Simulation summary

crystal, space group, functional, remark, result
Cu2ZnMnIn2O6, Pm, r2SCAN+U, -, largest atomic moment 4.12 μB; magnetisation 0.00 T; lead of parallel spins over the best other order -16 meV per magnetic atom
Ru2SiO7, C2221, r2SCAN+rVV10, -, largest atomic moment 1.15 μB; magnetisation 0.00 T
CuCoO2 (copper cobalt oxide), C2/m, r2SCAN+U, -, largest atomic moment 2.55 μB; lead of parallel spins over the best other order -92.3 meV per magnetic atom
YMn2ScO6 (yttrium manganese scandium oxide), P31m, r2SCAN, the magnetic order is undecided, largest atomic moment 3.16 μB; magnetisation 0.27 T; lead of parallel spins over the best other order -67 meV per magnetic atom
SrMnSi2O6, C2/c, r2SCAN+U, -, largest atomic moment 4.26 μB; magnetisation 0.00 T; lead of parallel spins over the best other order -2.5 meV per magnetic atom
Ni-Pd-In compound Ni2Pd4In, Cmmm, PBEsol, the magnetic order is undecided, largest atomic moment 0.76 μB; magnetisation 0.00 T; size of the spin polarisation at Fermi level 0.00 %; lead of parallel spins over the best other order 0.0 meV per magnetic atom
CaLaCo2N2 (calcium lanthanum cobalt nitride), P-4m2, r2SCAN, -, largest atomic moment 1.22 μB; magnetisation 0.00 T; size of the spin polarisation at Fermi level 0.00 %; lead of parallel spins over the best other order -26.5 meV per magnetic atom
YCo3Si (yttrium cobalt silicide), R-3m, r2SCAN, -, largest atomic moment 1.99 μB; magnetisation 0.13 T; size of the spin polarisation at Fermi level 2 %; lead of parallel spins over the best other order -5 meV per magnetic atom
Be4Ni3Al5O16 (beryllium nickel aluminum oxide), P1, r2SCAN+U, -, largest atomic moment 1.05 μB; magnetisation 0.15 T; lead of parallel spins over the best other order 2 meV per magnetic atom
Ga5RuO4 (gallium ruthenium oxide), P4/mmm, r2SCAN, -, largest atomic moment 0.62 μB; magnetisation 0.00 T; lead of parallel spins over the best other order -12 meV per magnetic atom
MnFeF5 (manganese iron fluoride), Cmcm, r2SCAN+U, -, largest atomic moment 4.14 μB; magnetisation 0.00 T; lead of parallel spins over the best other order -91 meV per magnetic atom
PaSc2C2, P-3m1, r2SCAN, -, largest atomic moment 0.05 μB; magnetisation 0.06 T; size of the spin polarisation at Fermi level 17 %
PaIr3B2 (protactinium iridium boride), P6/mmm, r2SCAN, -, largest atomic moment 0.77 μB; magnetisation 0.00 T; size of the spin polarisation at Fermi level 0.00 %; lead of parallel spins over the best other order -5 meV per magnetic atom
Mn2GaN, P63/mmc, r2SCAN, -, largest atomic moment 3.04 μB; magnetisation 0.00 T; size of the spin polarisation at Fermi level 0.00 %; lead of parallel spins over the best other order -184 meV per magnetic atom
CuFeO3 (copper iron oxide), R-3, r2SCAN+U, -, largest atomic moment 3.82 μB; magnetisation 0.72 T; lead of parallel spins over the best other order -255 meV per magnetic atom
Zr-Nb-Fe compound ZrNb3Fe8, P-4m2, PBEsol, the magnetic order is undecided, largest atomic moment 1.26 μB; magnetisation 0.00 T; size of the spin polarisation at Fermi level 0.00 %; lead of parallel spins over the best other order -2 meV per magnetic atom